DFT results

crystal, symmetry, theory, remark, energy of mixing from AuTe2I and AuP2I in the Pmma structure [meV/atom]
Au2P3TeI2, "Pm, monoclinic", GGA-PBE, doubtful: the cell and its end members may not have kept one structure, 21.48